Calculated properties

TaRh2Ru (P4/mmm) by r2SCAN → phonon contribution to the basal-plane electrical resistivity at room temperature 11.20 μΩ-cm, phonon resistivity ρ_ph parallel to c at room temperature 9.145 μΩ-cm, electron-phonon coupling strength λ 0.392, mean free path of electrons at room temperature 9.247 nm
ZrSe (P6₃/mmc, No. 194) by PBEsol → phonon contribution to the basal-plane electrical resistivity at room temperature 28.58 μΩ-cm, phonon resistivity ρ_ph parallel to c at room temperature 25.92 μΩ-cm, electron-phonon coupling strength λ 0.399, mean free path of electrons at room temperature 10.17 nm
Sc6Ga2N (Fm-3m), +1% biaxial strain in the (001) plane by r2SCAN → phonon contribution to the basal-plane electrical resistivity at room temperature 77.79 μΩ-cm, phonon resistivity ρ_ph parallel to c at room temperature 78.07 μΩ-cm, electron-phonon coupling strength λ 0.487, mean free path of electrons at room temperature 2.649 nm
GaAlZr₄ (I422, No. 97) by r2SCAN → phonon contribution to the basal-plane electrical resistivity at room temperature 54.85 μΩ-cm, phonon resistivity ρ_ph parallel to c at room temperature 31.39 μΩ-cm, electron-phonon coupling strength λ 0.470, mean free path of electrons at room temperature 3.597 nm
Pt₂TiMgSr (I-4m2, No. 119) by r2SCAN → phonon contribution to the basal-plane electrical resistivity at room temperature 46.95 μΩ-cm, phonon resistivity ρ_ph parallel to c at room temperature 71.18 μΩ-cm, electron-phonon coupling strength λ 0.338, mean free path of electrons at room temperature 4.151 nm
ScCaSb (P4/nmm, No. 129) by PBEsol (remark: doubtful) → phonon contribution to the basal-plane electrical resistivity at room temperature 76.48 μΩ-cm, phonon resistivity ρ_ph parallel to c at room temperature 99.03 μΩ-cm, electron-phonon coupling strength λ 0.379, mean free path of electrons at room temperature 3.958 nm
tungsten monoboride (I4₁/amd, No. 141), on the lattice of VB by PBEsol → phonon contribution to the basal-plane electrical resistivity at room temperature 7.471 μΩ-cm, phonon resistivity ρ_ph parallel to c at room temperature 9.962 μΩ-cm, electron-phonon coupling strength λ 0.344, mean free path of electrons at room temperature 12.48 nm; vs observed: unstrained WB (β, Cmcm): resistivity = 86 μΩ cm; unstrained WB (β, orthorhombic Bf CrB-type, Cmcm): resistivity = 25 μΩ cm
La3SeS2 (P-3m1), on the lattice of Y3SeS2 by r2SCAN → phonon contribution to the basal-plane electrical resistivity at room temperature 13.44 μΩ-cm, phonon resistivity ρ_ph parallel to c at room temperature 13.10 μΩ-cm, electron-phonon coupling strength λ 0.336, mean free path of electrons at room temperature 9.722 nm
Zn₃PdY₃Si₂ (P-62m, No. 189) by r2SCAN → phonon contribution to the basal-plane electrical resistivity at room temperature 75.74 μΩ-cm, phonon resistivity ρ_ph parallel to c at room temperature 53.20 μΩ-cm, electron-phonon coupling strength λ 0.429, mean free path of electrons at room temperature 4.279 nm
ZnNiAgLa (R3m, No. 160), on the lattice of LaRhNiZn by r2SCAN → phonon contribution to the basal-plane electrical resistivity at room temperature 19.10 μΩ-cm, phonon resistivity ρ_ph parallel to c at room temperature 50.53 μΩ-cm, electron-phonon coupling strength λ 0.442, mean free path of electrons at room temperature 5.853 nm
LaAuGa6 (P4/mmm) by r2SCAN → phonon contribution to the basal-plane electrical resistivity at room temperature 16.25 μΩ-cm, phonon resistivity ρ_ph parallel to c at room temperature 37.08 μΩ-cm, electron-phonon coupling strength λ 0.337, mean free path of electrons at room temperature 12.00 nm
LaYMo2B2N2 (P4mm) by r2SCAN → phonon contribution to the basal-plane electrical resistivity at room temperature 11.52 μΩ-cm, phonon resistivity ρ_ph parallel to c at room temperature 36.88 μΩ-cm, electron-phonon coupling strength λ 0.291, mean free path of electrons at room temperature 13.55 nm
Ni₂PdPtSi₂ (P4mm, No. 99) by r2SCAN → phonon contribution to the basal-plane electrical resistivity at room temperature 10.11 μΩ-cm, phonon resistivity ρ_ph parallel to c at room temperature 12.82 μΩ-cm, electron-phonon coupling strength λ 0.124, mean free path of electrons at room temperature 26.30 nm
IrNbTa₂ (P4₂/mmc, No. 131) by r2SCAN → phonon contribution to the basal-plane electrical resistivity at room temperature 20.21 μΩ-cm, phonon resistivity ρ_ph parallel to c at room temperature 18.93 μΩ-cm, electron-phonon coupling strength λ 0.264, mean free path of electrons at room temperature 9.195 nm
PdHf₂Sb₃ (P-4m2, No. 115) by PBEsol → phonon contribution to the basal-plane electrical resistivity at room temperature 29.57 μΩ-cm, phonon resistivity ρ_ph parallel to c at room temperature 185.8 μΩ-cm, electron-phonon coupling strength λ 0.549, mean free path of electrons at room temperature 5.314 nm
Al₂GaPd₂ (P-3m1, No. 164) by r2SCAN → phonon contribution to the basal-plane electrical resistivity at room temperature 6.576 μΩ-cm, phonon resistivity ρ_ph parallel to c at room temperature 11.05 μΩ-cm, electron-phonon coupling strength λ 0.232, mean free path of electrons at room temperature 20.37 nm